PBE+D3(BJ) predicts that a neutral bismuth-on-tellurium antisite defect (site 3 of 6) in triclinic BiSb₅Se₃Te₆ (space group P1) (calculated in a cell of 30 atoms) has an average nearest-neighbor outward relaxation at the defect site of -0.118 Å and a maximum host-atom displacement of 0.150 Å.

DFT (PBE) predicts that a neutral antimony vacancy (site 1 of 2) in rhombohedral Ga₂PSb (space group R3m) (calculated in a cell of 32 atoms) has an average nearest-neighbor outward relaxation at the defect site of -0.280 Å and a maximum host-atom displacement of 0.996 Å.

DFT (PBEsol) predicts that a neutral oxygen vacancy (site 6 of 6) in trigonal La₃YO₆ (space group P3m1) (calculated in a cell of 30 atoms) has an average nearest-neighbor outward relaxation at the defect site of 0.023 Å and a maximum host-atom displacement of 0.085 Å.

DFT-LDA predicts that a neutral indium vacancy (next to 1 As and 3 P) in monoclinic In₃Al₂P₄As (space group Cm) (calculated in a cell of 30 atoms) has an average nearest-neighbor outward relaxation at the defect site of -0.398 Å and a maximum host-atom displacement of 0.590 Å.